Simulation summary

According to r²SCAN, O vacancy in amorphous Ga–Zn–O with a cation ratio Ga:Zn of 1:5 (averaged over sites) (remark: a learned potential made the glass; probably too shallow; leaves out levels buried in the valence band, so may be too shallow) has a filled Kohn-Sham defect level relative to the conduction band minimum, charge 0 of -0.88 eV.